Calculated properties

crystal & space group & system & method & result \\
\hline
LiBaYTe$_3$ (lithium barium yttrium telluride) & Cmcm & (001)-oriented surface & r²SCAN & E$_{surf}$ 0.44 J m-2 \\
HfCu intermetallic & P2$_1$/m & no spin & rev-vdW-DF2 & E$_f$ -0.13 eV per atom \\
cubic spinel Cr$_2$CdO$_4$ & - & - & HSE & calculated smallest direct gap 4.18 eV \\
In$_2$Se$_2$S & P6$_1$ & - & r²SCAN & mean atomic volume 28.8 Å³ per atom \\
Sc$_3$Zr$_3$N$_4$ (scandium zirconium nitride) & C2/m & - & r²SCAN & E$_f$ -1.64 eV per atom \\
Tc$_2$Fe$_3$Al$_3$ intermetallic & Immm & - & GGA-PBEsol & maximum spin polarization of the phonon-limited current over all directions 0.00 %; abs(mean current spin polarization), e–ph scattering only 0.00 %; e-ph-limited resistivity at 300 K, minimised over current direction 52.09 μΩ-cm \\
YScSe$_3$ (yttrium scandium selenide) & Pnma & - & r²SCAN+rVV10 & G 34 GPa; E-modulus 87 GPa \\
Hf2GaC & P63/mmc & - & r²SCAN+rVV10 & incompressibility 154 GPa \\
KAlSb$_4$ (potassium aluminum antimonide) & Pnma & - & Boltzmann equation in r²SCAN+rVV10 & proportion of κ$_L$ due to wave-like phonon tunnelling at 300 K (Boltzmann equation, r2SCAN) 4.88 %; highest-to-lowest directional ratio of lattice thermal conductivity κ$_l$ at 300 K obtained by solving the BTE with r2SCAN force constants 4.17; lattice thermal conductivity along the least conductive direction at 300 K (BTE, r2SCAN) 0.79 W/(m K); r2SCAN Boltzmann-equation mean phonon linewidth relative to frequency at 300 K 1.42 %; isotropically averaged lattice contribution to the thermal conductivity at 300 K (vdW-corrected r2SCAN) 1.6 W/(m K) \\
Al$_2$CS & P-3m1 & - & r²SCAN & E$_f$ -0.73 eV per atom \\
Ni$_7$SbAs$_2$ & I4/mmm & element: Sb & PBEsol, harmonic & lowest Γ-point optical phonon frequency (PBEsol, negative if imaginary) 95 cm⁻¹; GGA-PBEsol frequency of the top Gamma-point phonon excluding the LO shift 293 cm⁻¹; PBEsol frequency of the softest cell-doubling mode (negative values denote imaginary modes) 49 cm⁻¹; most negative phonon frequency (PBEsol, 0 if no imaginary modes) 0 cm⁻¹; ω$_{max}$ (PBEsol phonons) 310 cm⁻¹; centroid of the PBEsol phonon density of states 179 cm⁻¹ \\
CaPt$_3$Ge (calcium platinum germanide) & P4/nmm & - & r²SCAN+rVV10 & magnetization M 0.00 Bohr magnetons per atom \\
La4ZnTe3 & R-3m & - & rev-vdW-DF2 & crystallographic density D$_x$ 6.37 g/cm3; energy above the convex hull of competing phases 57 meV atom⁻¹; Fermi-level density of states 0.70 per eV per atom \\
TiFePd6 & P4/mmm & (001) surface & r²SCAN+rVV10 & E$_{surf}$ 2.12 J m-2 \\
TiCrRh$_2$B$_2$ (titanium chromium rhodium boride) & P-62m & - & r²SCAN & incompressibility 235 GPa \\
TiV$_2$C (titanium vanadium carbide) & Cmcm & - & GGA-PBEsol & mean atomic volume 11.2 Å³ per atom \\
1T-ZrTe$_2$(0001) surface & P-3m1 & - & r²SCAN+rVV10 & E$_{surf}$ 0.18 J m-2 \\
Sc4Co4Ge7 & I4/mmm & (211) surface & r²SCAN & E$_{surf}$ 1.58 J m-2 \\
Fe$_3$Co$_2$ intermetallic & R-3m & (11-20)-oriented surface & r²SCAN & E$_{surf}$ 2.64 J m-2 \\
Ta$_3$VO$_8$ (tantalum vanadium oxide) & Cm & - & r²SCAN & largest site-resolved magnetic moment 1.86 Bohr magnetons; saturation magnetic polarisation J$_s$ 0.00 T; abs(P(E$_F$)) 0.00 %; min(E$_{non}$-FM) − E$_{FM}$ -20 meV per magnetic atom \\
W$_2$As$_2$O$_9$ & Cmce & - & r²SCANh & mean atomic volume 13.4 Å³ per atom \\
chalcopyrite SnBeAs$_2$ & - & - & HSE06 with spin-orbit coupling where it matters, at 300 K & HSE06 density-of-states hole mass m$_{dh}$ 0.29 m_e \\
ordered InTe$_{0.5}$Se$_{0.5}$ & P-6m2 & - & r²SCAN+rVV10 & magnetization M 0.00 Bohr magnetons per atom \\
NaZr$_3$N$_4$ (sodium zirconium nitride) & Pm-3m & - & r²SCAN & E$_f$ -1.57 eV per atom \\